Calculated properties

Crystal; System; Method; Remark; Result
amorphous In-Ga oxide (In:Ga = 3:1); "O atom (bonded to 3 In and 1 Ga; 3.88 Å from the defect) at an O vacancy holding two H (charge 0; as two H on metals; the missing O was bonded to 4 In; nearest metals In at 2.2 Å, In at 2.2 Å, In at 2.2 Å, In at 2.4 Å and In at 3.7 Å)"; HSE06 on r2SCAN geometries; "such values missed their lab check; a learned potential made the glass; the sign means little, as η is near 1"; C_Q(¹⁷O) -3.40 MHz
a-Ga-Zn-O (cation ratio Ga:Zn = 1:5); O atom (bonded to 2 Ga and 2 Zn at 1.88 to 2.29 Å), quenched sample no. 6, free of defects; r²SCAN; "such values missed their lab check; a learned potential made the glass"; "C_Q(¹⁷O) 3.10 MHz; EFG asymmetry parameter η 0.71"
a-In-Zn-O (cation ratio In:Zn = 2:1); O atom (bonded to 3 In and 1 Zn at 2.08 to 2.19 Å), quenched sample no. 5, free of defects; r²SCAN; "such values missed their lab check; a learned potential made the glass"; "C_Q(¹⁷O) -3.47 MHz; EFG asymmetry parameter η 0.76"
amorphous In-Ga-Zn oxide (In:Ga:Zn = 5:1:6); "O atom (bonded to 1 In, 1 Ga and 2 Zn; 3.53 Å from the defect) at an O vacancy (charge +2; the missing O was bonded to 2 In and 2 Zn; nearest metals Zn at 2.2 Å, In at 2.2 Å, Zn at 2.6 Å, In at 2.6 Å and Ga at 3.3 Å)"; HSE06 on r2SCAN geometries; "such values missed their lab check; a learned potential made the glass"; C_Q(¹⁷O) -2.28 MHz
a-In-Ga-O (cation ratio In:Ga = 2:1); "O atom (bonded to 3 In and 1 Ga; to 2 In and 1 Ga without the defect; 3.36 Å from the defect) at an O vacancy (charge +2; the missing O was bonded to 4 In; nearest metals In at 2.3 Å, In at 2.3 Å, In at 2.5 Å, In at 2.7 Å and Ga at 3.8 Å)"; LAK on r2SCAN geometries; "such values missed their lab check; a learned potential made the glass"; C_Q(¹⁷O) 2.78 MHz
amorphous In-Ga-Zn-O (In:Ga:Zn = 1:1:2); "O atom (bonded to 1 Ga and 2 Zn; 2.35 Å from the defect) at an O vacancy holding two H (charge +2; as one H on metal and a hydroxyl; the missing O was bonded to 1 Ga and 2 Zn; nearest metals Ga at 1.9 Å, Zn at 2.0 Å, Zn at 2.5 Å, Ga at 3.3 Å and Zn at 3.4 Å)"; HSE06 on r2SCAN geometries; "such values missed their lab check; a learned potential made the glass"; C_Q(¹⁷O) 4.61 MHz
amorphous In-Ga-Zn-O (In:Ga:Zn = 2:3:1); O atom (bonded to 2 In and 1 Ga at 1.88 to 2.14 Å), quenched sample no. 5, free of defects; r²SCAN; "such values missed their lab check; a learned potential made the glass"; "C_Q(¹⁷O) 5.26 MHz; EFG asymmetry parameter η 0.56"
a-In-Ga-O (cation ratio In:Ga = 1:5); "O atom (neighbours Ga at 1.81 Å (which has 4 O), Ga at 2.01 Å (6 O), In at 2.22 Å (3 O); 3.68 Å from the defect) at an O vacancy holding one H (charge -1; as H on metal; the missing O was bonded to 1 In and 2 Ga; nearest metals Ga at 1.6 Å, Ga at 2.0 Å, In at 2.2 Å, Ga at 3.3 Å and Ga at 3.3 Å)"; HSE06 on r2SCAN geometries; "such values missed their lab check; a learned potential made the glass; metals trap two of the electrons, and in HSE06 such forms are almost never as stable as charge +1; the sign means little, as η is near 1"; "C_Q(¹⁷O) -5.16 MHz; EFG asymmetry parameter η 0.93"
amorphous In-Ga-Zn oxide (In:Ga:Zn = 1:4:1); "O atom (bonded to 3 Ga; to 2 Ga without the defect; 3.47 Å from the defect) at an O vacancy (charge 0; the missing O was bonded to 3 Ga; nearest metals Ga at 1.4 Å, Ga at 1.7 Å, Ga at 2.0 Å, Ga at 3.3 Å and Ga at 3.7 Å)"; LAK on r2SCAN geometries; "such values missed their lab check; a learned potential made the glass; includes a lasting rearrangement of the glass"; C_Q(¹⁷O) 5.16 MHz
a-Ga-Zn-O (cation ratio Ga:Zn = 2:1); "O atom (bonded to 2 Ga and 1 Zn; 2.81 Å from the defect) at an O vacancy holding one H (charge -1; as H on metal; the missing O was bonded to 2 Ga and 1 Zn; nearest metals Ga at 1.8 Å, Ga at 1.9 Å, Ga at 3.1 Å, Ga at 3.1 Å and Zn at 3.3 Å)"; LAK on r2SCAN geometries; "such values missed their lab check; a learned potential made the glass; metals trap two of the electrons"; C_Q(¹⁷O) 4.07 MHz
a-In-Ga-O (cation ratio In:Ga = 1:1); "O atom (bonded to 1 In and 2 Ga; 3.57 Å from the defect) at an O vacancy holding two H (charge 0; as two H on metals; the missing O was bonded to 2 In and 1 Ga; nearest metals Ga at 1.7 Å, In at 2.2 Å, In at 2.2 Å, In at 3.6 Å and Ga at 3.7 Å)"; HSE06 on r2SCAN geometries; "such values missed their lab check; a learned potential made the glass"; C_Q(¹⁷O) 5.38 MHz
amorphous In-Ga-Zn-O (In:Ga:Zn = 1:3:6); "O atom (bonded to 1 Ga and 3 Zn; 3.77 Å from the defect) at an O vacancy holding one H (charge +1; as H on metal; the missing O was bonded to 1 Ga and 3 Zn; nearest metals Zn at 1.6 Å, Ga at 2.3 Å, Zn at 2.5 Å, Ga at 3.0 Å and Zn at 3.2 Å)"; HSE06 on r2SCAN geometries; "such values missed their lab check; a learned potential made the glass"; C_Q(¹⁷O) -3.26 MHz
a-In-Ga-O (cation ratio In:Ga = 1:2); "O atom (bonded to 2 In and 1 Ga; 3.69 Å from the defect) at an O vacancy holding one H (charge -1; as H on metal; the missing O was bonded to 1 In and 3 Ga; nearest metals Ga at 1.4 Å, Ga at 2.0 Å, Ga at 2.3 Å, In at 3.1 Å and Ga at 3.3 Å)"; HSE06 on r2SCAN geometries; "such values missed their lab check; a learned potential made the glass; metals trap two of the electrons, and in HSE06 such forms are almost never as stable as charge +1"; C_Q(¹⁷O) 5.50 MHz
amorphous In-Ga-Zn oxide (In:Ga:Zn = 2:1:3); "O atom (bonded to 1 In and 2 Zn; 3.66 Å from the defect) at interstitial H (charge +1; as a hydroxyl; nearest metals Zn at 2.6 Å, Ga at 2.8 Å, In at 2.8 Å, In at 2.8 Å and Ga at 2.9 Å)"; LAK on r2SCAN geometries; "such values missed their lab check; a learned potential made the glass; includes a lasting rearrangement of the glass"; C_Q(¹⁷O) 4.63 MHz
Ga2O3 in the amorphous state; "O atom (bonded to 3 Ga; 2.84 Å from the defect) at interstitial H (charge +1; as a hydroxyl; nearest metals Ga at 2.4 Å, Ga at 2.4 Å, Ga at 2.8 Å, Ga at 3.0 Å and Ga at 3.3 Å)"; HSE06 on r2SCAN geometries; "such values missed their lab check; a learned potential made the glass"; C_Q(¹⁷O) 4.39 MHz
amorphous In-Ga-Zn oxide (In:Ga:Zn = 1:2:1); "O atom (bonded to 1 In, 1 Ga and 2 Zn; to 1 In, 1 Ga and 1 Zn without the defect; 3.64 Å from the defect) at an O vacancy (charge 0; the missing O was bonded to 2 In, 1 Ga and 1 Zn; nearest metals Zn at 1.7 Å, In at 2.1 Å, In at 2.1 Å, Ga at 2.5 Å and In at 3.3 Å)"; r²SCAN; "such values missed their lab check; a learned potential made the glass"; "C_Q(¹⁷O) 1.92 MHz; EFG asymmetry parameter η 0.52"
amorphous Ga-Zn oxide (Ga:Zn = 1:2); O atom (bonded to 1 Ga and 2 Zn at 1.82 to 2.00 Å), defect-free, quenched sample 7; HSE06 on r2SCAN geometries; "such values missed their lab check; a learned potential made the glass"; C_Q(¹⁷O) 2.49 MHz
a-In-Zn-O (cation ratio In:Zn = 5:1); O atom (bonded to 3 In at 2.07 to 2.15 Å), quenched sample no. 6, free of defects; HSE06 on r2SCAN geometries; "such values missed their lab check; a learned potential made the glass"; C_Q(¹⁷O) 4.44 MHz
a-In-Zn-O (cation ratio In:Zn = 1:5); "O atom (bonded to 1 In and 3 Zn; 2.90 Å from the defect) at an O vacancy with one H 3.5 Å away (charge -1; as H on metal; the missing O was bonded to 1 In and 3 Zn; the metals nearest to the vacant site are In at 1.6 Å, Zn at 1.9 Å, Zn at 2.6 Å, Zn at 2.6 Å and Zn at 3.0 Å)"; r²SCAN; "such values missed their lab check; a learned potential made the glass; metals trap two of the electrons, and in HSE06 such forms are almost never as stable as charge +1; includes a lasting rearrangement of the glass"; "C_Q(¹⁷O) 2.49 MHz; EFG asymmetry parameter η 0.69"
In2O3 in the amorphous state; "O atom (bonded to 4 In; 3.26 Å from the defect) at an O vacancy (charge +2; the missing O was bonded to 3 In; nearest metals In at 2.3 Å, In at 2.3 Å, In at 2.6 Å, In at 3.0 Å and In at 3.5 Å)"; r²SCAN; "such values missed their lab check; a learned potential made the glass; includes a lasting rearrangement of the glass"; "C_Q(¹⁷O) 2.95 MHz; EFG asymmetry parameter η 0.42"
amorphous InGaZnO4 quenched at 3 K/ps; "O atom (neighbours Ga at 1.93 Å (which has 5 O), Ga at 1.99 Å (5 O), In at 2.26 Å (6 O), In at 2.27 Å (6 O); 1.67 Å from the defect) at an O vacancy (charge +2; the missing O was bonded to 3 Ga; nearest metals Ga at 1.6 Å, Ga at 2.1 Å, Ga at 2.7 Å, Ga at 2.7 Å and In at 3.2 Å)"; LAK on r2SCAN geometries; "such values missed their lab check; a learned potential made the glass; includes a lasting rearrangement of the glass"; "C_Q(¹⁷O) 3.01 MHz; EFG asymmetry parameter η 0.53"
a-Ga-Zn-O (cation ratio Ga:Zn = 1:1); "O atom (bonded to 2 Ga and 2 Zn; 2.59 Å from the defect) at an O vacancy (charge +2; the missing O was bonded to 2 Ga and 1 Zn; nearest metals Ga at 1.8 Å, Zn at 2.5 Å, Ga at 2.6 Å, Ga at 2.7 Å and Ga at 3.4 Å)"; HSE06 on r2SCAN geometries; "such values missed their lab check; a learned potential made the glass; includes a lasting rearrangement of the glass"; C_Q(¹⁷O) -4.31 MHz
a-In-Zn-O (cation ratio In:Zn = 1:2); "O atom (bonded to 1 In and 3 Zn; 3.22 Å from the defect) at an O vacancy holding one H (charge +1; as H on metal; the missing O was bonded to 4 Zn; nearest metals Zn at 1.8 Å, Zn at 1.8 Å, Zn at 2.0 Å, Zn at 2.4 Å and Zn at 3.1 Å)"; HSE06 on r2SCAN geometries; "such values missed their lab check; a learned potential made the glass"; C_Q(¹⁷O) 3.50 MHz
amorphous In-Ga-Zn-O (In:Ga:Zn = 3:1:2); "O atom (bonded to 2 In and 1 Ga; 3.80 Å from the defect) at an O vacancy holding one H (charge -1; as H on metal; the missing O was bonded to 1 In and 3 Zn; nearest metals Zn at 1.7 Å, Zn at 1.9 Å, In at 2.0 Å, Zn at 2.1 Å and Zn at 3.3 Å)"; LAK on r2SCAN geometries; "such values missed their lab check; a learned potential made the glass; it may ionize in a larger cell; metals trap two of the electrons, and in HSE06 such forms are almost never as stable as charge +1"; C_Q(¹⁷O) 4.25 MHz